Calculated properties

Compound, Symmetry, Theory, Energy of mixing from CdSe and CdS in the P42/mnm structure [meV/atom]
Cd4Se3S, Amm2, PBEsol, 4.407
orthorhombic ordered CdSe0.25S0.75, "Amm2, No. 38", r2SCAN, 4.475